crystal  space group  system  theory  remark  result
C  Fd-3m  Mo on C's site, charge -1, spin 1/2, about D2d symmetry, nucleus: C with 4 C at 1.53 to 1.55 Å, 4.38 Å from the atom with the most spin, mean of 4 alike  r2SCAN on HSE06 geometries  -  integrated spin magnetization in the atom's Voronoi volume 0.001 electrons
gaseous V(vinyl)4  -  name: tetravinylvanadium  binary-encounter-Bethe (BEB) theory on Hartree-Fock orbitals with an ωB97M-V threshold  not checked against measurements  peak electron-impact total ionization cross section (TICS) 23.3 Å²; electron energy at the ionization cross section maximum 74 eV
monoclinic HfO2  -  Ni_{Hf} center, orientation-averaged, defect charge -2, spin moment 2 μ_B, concentration 1·10²⁰ cm⁻³, neglecting scattering by free electrons and holes  r2SCAN + T-matrix and Boltzmann transport  this method missed its lab check on dopants that give free carriers; the defect's scattering is probably a little low; leaves out scattering by the defect's spin or reorientation; the host's anharmonic force constants fit less well than usual  relative lowering of the 300 K lattice thermal conductivity 15 %; 1/κ_defective − 1/κ_pristine at 300 K 13 m K/kW
Mo(110)-(2×1)-O, 0.5 ML O in threefold hollow sites  -  one impact of a neutral 50 eV Ar atom, straight down the normal, aimed 0.72 Å off the O atom sitting 1.1 Å above the top and 0.97 Å off the Mo atom sitting 0.1 Å below the top, slab at 0 K  r2SCAN molecular dynamics  not checked against measurements; one trajectory, not a mean  E_kin(reflected Ar) 7.06 eV; retained energy fraction of reflected Ar 14.1 %; final polar angle of the scattered Ar atom relative to the surface normal 26 degrees; scattering angle θ of reflected argon (from the direction of incidence) 154 degrees
adsorbate-free Cu(100) surface  -  ordered monolayer of the phosphonic acid C12H24F3O3P (R-PO(OH)2 → RPO3H* + ½ H2, R = 12,12,12-trifluorododecyl), molecular coverage 3.16 nm⁻², 1 per periodic cell  BEEF-vdW on rev-vdW-DF2 geometries  this kind of calculation missed its lab check; such changes were mostly too negative  ΔΦ -0.37 eV
(Dy, F) co-doped anatase TiO2 (1 Dy_Ti + 1 F_O in 16 f.u.)  -  most stable of the configurations tested, unstressed P1 structure, axes as in ideal anatase with a ≤ b, single-domain constant-strain values at 0 K  DFT (LDA)  the same calculation in r2SCAN+rVV10 missed its lab check; a very soft mode makes the permittivity uncertain along one axis; functionals give different space groups; the cell is polar, so this may be a frozen ferroelectric's response  directionally averaged static relative permittivity ε_r 78.1; static dielectric constant along a 45.1; static ε_r along b 163; c-axis static κ 25.9
otherwise clean AlN(10-10)  -  reaction NH2* + H* → NH* + H2(g) (elimination from an adsorbed fragment; the group's H leaves with the other site's H) at two bonded surface atoms (Al-NH2 and N-H), 1.23 nm² cell  transition-state theory on HSE06-D3(BJ)//r2SCAN+rVV10  not checked against measurements; a structure isn't fully relaxed; the surface rearranged as it relaxed  lg(k/s⁻¹), path start → TS, at 1100 °C -7.3; lg(k/s⁻¹), path start → TS, at 1350 °C -3.9; lg(k/s⁻¹), path start → TS, at 1600 °C -1.5
formation of AlCl2* and Cl* from AlCl3* on the Al/Rh-terminated RhAl(110) slab with F preadsorbed at an areal density of 11.9 nm⁻²  -  1.01 nm² of surface per periodic cell  RPBE//rev-vdW-DF2  the surface itself rearranges; the layer rearranges into a lower form than its reference; an adsorbed state may be short-lived; it may split as it lands; counts from the reactant's rearranged layer; may include a further rebuilding of the surface; the reactant is unbound in this method, so this means little  energy barrier for the surface reaction from the adsorbed initial state 0.07 eV
Al3Y  P6_3/mmc, No. 194  randomly distributed substitutional Y on Al sites, 6.2 defects per 100 lattice sites, i.e. 8% of the Al sublattice, static lattice, directionally averaged  PBEsol + Kubo-Greenwood  -  residual resistivity ρ_0 122 μΩ cm; specific residual resistivity of the defects ρ_0/c 20 μΩ cm per % of sites
an O vacancy with added 2 H near the interface of amorphous Al2O3 on β-Ga2O3(-201)  -  3.3 Å into the β-Ga2O3 from interface 1  DFT (r2SCAN)  one site in one model; the passivant doesn't stay bonded at the defect; not checked against measurements  binding energy (positive if bound) relative to 2 free H atoms (Fermi level at the VBM of β-Ga2O3) 7.64 eV
one Sr atom on free-standing monolayer 1H-MoSe2 with a vacancy of one Mo and three of its Se neighbours (cut from the upper face)  -  at the transition state for passing through  r2SCAN+rVV10  -  h above the central plane of the sheet -0.63 angstrom; Q_B(Sr) 1.39 e; Hirshfeld magnetic moment of Sr 0.00 μ_B; total spin magnetic moment 0.0 μ_B; shortest strontium–selenium distance 2.85 angstrom; shortest strontium–molybdenum distance 3.26 angstrom
the reaction Ir(CH2CHCH2)3* → Ir(CH2CHCH2)2(CH2CHCH)* + H* on Ir(111) precovered with 5.0 O per nm²  -  1.61 nm² cell  harmonic transition-state theory on r2SCAN+rVV10//rev-vdW-DF2  the same calculation in rev-vdW-DF2 missed its lab check on clean surfaces' barriers; the barrier may be far too high, as the top wasn't joined to the reactant; the barrier may be too low, as DFT didn't follow the whole path; any barrier to entering the layer is left out; no saddle, as the path falls straight to the products; may be too fast, as any rise to the separated fragments isn't counted  log10 of the reactive sticking probability at 300 °C, assuming no blocking by the layer 0.0
α-cristobalite SiO2(101) slab bearing 4.9 single silanols (≡Si-OH) per square nanometer of surface  -  band of the O-H stretch of weakly hydrogen-bonded OH bonded to Si (3 modes per cell) at the reacting site after the step O-SiMe3* + SiCl4 → O-SiCl3* + SiMe3Cl (earlier: SiMe3(NMe2) binds at O-H and loses NMe2 as HNMe2), cell covering 1.6 square nanometres  DFT-PBEsol  not checked against measurements; the product may have lower forms  IR band intensity per simulation cell (electric field along the surface normal) 150 km/mol
GaAl3P4  P-43m, No. 215  W_{i} center, alloy with an ordered atomic arrangement  hybrid DFT (HSE06)  a lower state may be missing; spin-orbit coupling matters here, and is left out; less sure for a partly filled d or f shell; a charge may not be stable; this method missed its lab check  E(2+/3+) - E_VBM 0.13 eV; E_CBM - E(2+/3+) 2.18 eV
a-InGaZnO (In:Ga:Zn = 4:1:1)  -  O atom (bonded to 2 In and 1 Ga at 1.86 to 2.08 Å), quenched, defect-free, sample ID 6  HSE06 on r2SCAN geometries  such values missed their lab check; a learned potential made the glass  nuclear quadrupole coupling constant C_Q of ¹⁷O 5.82 MHz
clean β-Si3N4(0001) surface  -  band of the symmetric C-H stretch of CH3 bonded to N (one mode per cell) at the reacting site after the step SiMe3(NMe2) → SiMe3* + NMe2*, cell covering 1.5 square nanometres  DFT-PBEsol  not checked against measurements; the product may have lower forms; rough, from few k-points  in-plane IR intensity per cell (x + y) 5.1 km/mol
cubic BAs  -  interstitial Br diffusion, path: the lowest for long-range travel, charge -1  DFT (r2SCAN)  a rival form or path lies close; not checked against measurements  lowest principal value of the migration dipole tensor, P_saddle − ⟨P_ground⟩ with the ground state averaged over its orientations (positive when it dilates the lattice) -14.6 eV; middle eigenvalue of ΔP = P_saddle − ⟨P_ground state⟩, with ⟨ ⟩ the average over orientations (positive for lattice expansion) 6.4 eV; ΔP_max, largest principal elastic dipole of the transition state after subtracting the orientation-averaged ground-state dipole (positive for dilatation of the crystal) 7.5 eV
reduced-density amorphous InGaZnO4 (ρ = 5.53 g cm⁻³)  -  In atom (neighbours O at 2.13, 2.17 and 2.17 Å; H at 2.04 Å; nearest metal Ga at 3.35 Å; 2.04 Å from the defect) with the most spin in its sphere at an O vacancy holding one H (charge 0; as H on metal; the missing O was bonded to 4 In; nearest metals In at 2.2 Å, In at 2.3 Å, In at 2.6 Å, In at 2.7 Å and Ga at 3.6 Å)  DFT (r2SCAN)  a learned potential made the glass; this form is never the stable one in HSE06  s-projected atomic spin population (PAW sphere) 0.196 electrons; p contribution to the atom's net spin in its projector augmented-wave (PAW) sphere 0.073 electrons; spin-up minus spin-down d occupation in the atom's PAW sphere 0.007 electrons
2H-MoTe2  -  H_{i} center  DD-RSH-CAM  this method missed its lab check  E(0/+) - E_VBM 0.72 eV; E_CBM - E(0/+) 0.42 eV
amorphous In-Ga oxide (In:Ga = 1:2)  -  Ga atom (bonded to 5 O; to 4 O without the defect; 2.43 Å from the defect) at interstitial H (charge +1; as a hydroxyl; nearest metals Ga at 2.3 Å, Ga at 2.4 Å, In at 2.5 Å, Ga at 3.0 Å and In at 3.0 Å)  LAK on r2SCAN geometries  such values missed their lab check; a learned potential made the glass  C_Q(⁷¹Ga) -16.4 MHz
Ge  Fd-3m, No. 227  C on an interstitial site at the Shockley partial with a 30° angle between Burgers vector and dislocation line, Burgers vector 1/6⟨112⟩, line along ⟨110⟩, glide plane (111), core structure: glide set, with its core atoms paired along the line, one defect per 16.1 Å of line  DFT (r2SCAN)  -  distance between C and its closest neighboring atom at the core, charge -1 1.93 angstrom; Löwdin charge on C at the dislocation core in charge state -1 -0.61 e; local magnetic moment of C at the dislocation core, charge state -1 (Hirshfeld partitioning) 0.49 μ_B; distance r from the core center, most stable site, charge state -1 1.9 angstrom; excess Voronoi volume of its most stable site in the clean dislocation core, for charge state -1 3.3 %
fluorine-passivated Si(100)-2×1 surface with a single F on every dimer atom  -  surface Si atom (bonded to F and 2 Si, and to F of the adsorbate; 1.5 Å below the adsorbate-free surface's top heavy atom) beside reacted hexafluorobutadiene (split into C4F5 (on Si) and F (on Si)), adsorbed at an areal density of 0.85/nm²  r2SCAN on r2SCAN+rVV10 geometries  other products may be lower  Bader atomic charge q(Si) in the electronic ground state 1.43 e; Bader charge of Si with the core hole (hole charge included) 0.90 e
complex of one oxygen vacancy and 2 fluorine atoms near the interface of Si4O5N2 on Si(001)  -  depth in Si = 0.6 Å, relative to interface 2  hybrid DFT (HSE06)  one site in one model  total spin moment in charge state +1 1 μ_B; Hirshfeld spin population of the most spin-polarized atom, Si, charge state +1 0.48 μ_B
a-InGaZnO (In:Ga:Zn = 1:3:6)  -  Zn atom (bonded to 4 O; 3.26 Å from the defect) at interstitial H (charge +1; as a hydroxyl; nearest metals Zn at 2.2 Å, Zn at 2.4 Å, Ga at 2.4 Å, In at 2.7 Å and Zn at 2.8 Å)  HSE06 on r2SCAN geometries  such values missed their lab check; a learned potential made the glass  zinc-67 quadrupolar coupling C_Q 22.7 MHz